First-principles data

According to r2SCAN, Zn₂Ru₂CaB in P4/mmm has a calcium 3d density of states at the Fermi energy per eV per calcium atom of 0.26, a ruthenium 4d density of states at the Fermi energy per eV per ruthenium atom of 1.36, a zinc 3d density of states at the Fermi energy per eV per zinc atom of 0.024 and a boron 2p density of states at the Fermi energy per eV per boron atom of 0.13. According to r2SCAN, RuPdF₅ in P-1 has a palladium 4d density of states at the Fermi energy per eV per palladium atom of 0.61, a ruthenium 4d density of states at the Fermi energy per eV per ruthenium atom of 0.64 and a fluorine 2p density of states at the Fermi energy per eV per fluorine atom of 0.039. At the r2SCAN level, Zn₃RuSc₄ in P4/mmm shows a scandium 3d density of states at the Fermi energy per eV per scandium atom of 0.83, a ruthenium 4d density of states at the Fermi energy per eV per ruthenium atom of 0.20 and a zinc 3d density of states at the Fermi energy per eV per zinc atom of 0.017. According to r2SCAN, Ni₁₃As₂ in P-1 has a nickel 3d density of states at the Fermi energy per eV per nickel atom of 1.17, an arsenic 4s density of states at the Fermi energy per eV per arsenic atom of 0.080 and an arsenic 4p density of states at the Fermi energy per eV per arsenic atom of 0.27. At the r2SCAN level, In₃Zn₈Sr₃ in Immm shows a strontium 4d density of states at the Fermi energy per eV per strontium atom of 0.71, a zinc 3d density of states at the Fermi energy per eV per zinc atom of 0.007, an indium 5s density of states at the Fermi energy per eV per indium atom of 0.057 and an indium 5p density of states at the Fermi energy per eV per indium atom of 0.40. According to r2SCAN, Li3TcH6 in Pnnm has a technetium 4d density of states at the Fermi energy per eV per technetium atom of 0.99 and a hydrogen 1s density of states at the Fermi energy per eV per hydrogen atom of 0.008. According to r2SCAN, Rb2PaU3O12 in R-3m has a protactinium 6d density of states at the Fermi energy per eV per protactinium atom of 0.005, a protactinium 5f density of states at the Fermi energy per eV per protactinium atom of 0.020, a uranium 6d density of states at the Fermi energy per eV per uranium atom of 0.002, a uranium 5f density of states at the Fermi energy per eV per uranium atom of 3.48 and an oxygen 2p density of states at the Fermi energy per eV per oxygen atom of 0.002. According to r2SCAN, CaRuRhB2 in I-4m2 has a calcium 3d density of states at the Fermi energy per eV per calcium atom of 0.24, a ruthenium 4d density of states at the Fermi energy per eV per ruthenium atom of 0.47, a rhodium 4d density of states at the Fermi energy per eV per rhodium atom of 0.29 and a boron 2p density of states at the Fermi energy per eV per boron atom of 0.22. According to r2SCAN, Cu3Ge in Pm-3m has a copper 3d density of states at the Fermi energy per eV per copper atom of 0.11, a germanium 4s density of states at the Fermi energy per eV per germanium atom of 0.092 and a germanium 4p density of states at the Fermi energy per eV per germanium atom of 0.49. At the r2SCAN level, Sc₂CO in Pmmn shows a scandium 3d density of states at the Fermi energy per eV per scandium atom of 0.022, a carbon 2p density of states at the Fermi energy per eV per carbon atom of 0.027 and an oxygen 2p density of states at the Fermi energy per eV per oxygen atom of 0.005. At the r2SCAN level, VCrC in P21/c shows a vanadium 3d density of states at the Fermi energy per eV per vanadium atom of 0.56, a chromium 3d density of states at the Fermi energy per eV per chromium atom of 0.59 and a carbon 2p density of states at the Fermi energy per eV per carbon atom of 0.066. According to r2SCAN, Pd₆SiSb₂ in P-62m has a palladium 4d density of states at the Fermi energy per eV per palladium atom of 0.30, a silicon 3p density of states at the Fermi energy per eV per silicon atom of 0.24, an antimony 5s density of states at the Fermi energy per eV per antimony atom of 0.18 and an antimony 5p density of states at the Fermi energy per eV per antimony atom of 0.58. According to r2SCAN+rVV10, PaHBr₂ in P6₃/mmc has a protactinium 6d density of states at the Fermi energy per eV per protactinium atom of 0.060, a protactinium 5f density of states at the Fermi energy per eV per protactinium atom of 0.12, a hydrogen 1s density of states at the Fermi energy per eV per hydrogen atom of 0.00 and a bromine 4p density of states at the Fermi energy per eV per bromine atom of 0.002. At the r2SCAN level, ordered Ta₀.₂Nb₀.₈C in Immm shows a tantalum 5d density of states at the Fermi energy per eV per tantalum atom of 0.39, a niobium 4d density of states at the Fermi energy per eV per niobium atom of 0.53 and a carbon 2p density of states at the Fermi energy per eV per carbon atom of 0.16. According to r2SCAN, UCoP2 in P4/nmm has a uranium 6d density of states at the Fermi energy per eV per uranium atom of 0.17, a uranium 5f density of states at the Fermi energy per eV per uranium atom of 1.64, a cobalt 3d density of states at the Fermi energy per eV per cobalt atom of 0.29 and a phosphorus 3p density of states at the Fermi energy per eV per phosphorus atom of 0.11. According to r2SCAN, dinickel boride in P-1 has a nickel 3d density of states at the Fermi energy per eV per nickel atom of 0.51 and a boron 2p density of states at the Fermi energy per eV per boron atom of 0.21. According to r2SCAN, Sc2Cu3Zn in P63/mmc has a scandium 3d density of states at the Fermi energy per eV per scandium atom of 1.07, a copper 3d density of states at the Fermi energy per eV per copper atom of 0.11 and a zinc 3d density of states at the Fermi energy per eV per zinc atom of 0.013. At the r2SCAN+rVV10 level, Y8Si3Te3S in R-3m shows an yttrium 4d density of states at the Fermi energy per eV per yttrium atom of 0.60, a silicon 3p density of states at the Fermi energy per eV per silicon atom of 0.10, a tellurium 5s density of states at the Fermi energy per eV per tellurium atom of 0.002, a tellurium 5p density of states at the Fermi energy per eV per tellurium atom of 0.061 and a sulfur 3p density of states at the Fermi energy per eV per sulfur atom of 0.017. At the r2SCAN level, SnPd₁₂Sb₃ in P4/mmm shows a palladium 4d density of states at the Fermi energy per eV per palladium atom of 0.47, a tin 5s density of states at the Fermi energy per eV per tin atom of 0.048, a tin 5p density of states at the Fermi energy per eV per tin atom of 0.37, an antimony 5s density of states at the Fermi energy per eV per antimony atom of 0.049 and an antimony 5p density of states at the Fermi energy per eV per antimony atom of 0.92. According to r2SCAN, Ir₆RhNi in P4/mmm has a nickel 3d density of states at the Fermi energy per eV per nickel atom of 0.75, a rhodium 4d density of states at the Fermi energy per eV per rhodium atom of 0.75 and an iridium 5d density of states at the Fermi energy per eV per iridium atom of 0.83. According to r2SCAN, SnFe₈Ti₃ in R3m has a titanium 3d density of states at the Fermi energy per eV per titanium atom of 0.54, an iron 3d density of states at the Fermi energy per eV per iron atom of 0.43, a tin 5s density of states at the Fermi energy per eV per tin atom of 0.027 and a tin 5p density of states at the Fermi energy per eV per tin atom of 0.36. According to r2SCAN, Sn₂CuY in P4/nmm has an yttrium 4d density of states at the Fermi energy per eV per yttrium atom of 0.63, a copper 3d density of states at the Fermi energy per eV per copper atom of 0.11, a tin 5s density of states at the Fermi energy per eV per tin atom of 0.038 and a tin 5p density of states at the Fermi energy per eV per tin atom of 0.43. At the r2SCAN level, HfIrPtZn in I-4m2 shows a hafnium 5d density of states at the Fermi energy per eV per hafnium atom of 0.40, an iridium 5d density of states at the Fermi energy per eV per iridium atom of 0.20, a platinum 5d density of states at the Fermi energy per eV per platinum atom of 0.11 and a zinc 3d density of states at the Fermi energy per eV per zinc atom of 0.009. At the r2SCAN level, Bi₂Zr₈S in C2/m shows a zirconium 4d density of states at the Fermi energy per eV per zirconium atom of 0.75, a bismuth 6s density of states at the Fermi energy per eV per bismuth atom of 0.015, a bismuth 6p density of states at the Fermi energy per eV per bismuth atom of 0.13 and a sulfur 3p density of states at the Fermi energy per eV per sulfur atom of 0.066.